With r2SCAN+rVV10, we obtain for MnPO<sub>4</sub> in C2/c a maximum local magnetic moment of 3.24 μ_B, a μ<sub>0M</sub> of 0.72 T and a FM stabilisation energy against the most favourable competing order of 3 meV per magnetic atom.